Calculated properties

Formula  Case  Method  Remark  Stable charge state across the SnO band gap [e]
regular tin–aluminum bond near the interface of amorphous Al2O3 on SnO(001)  0.7 Å into the SnO from interface 1, at a site bonded to 1 Al + 4 O  TASK  one site in one model; shallow levels aren't counted  0.00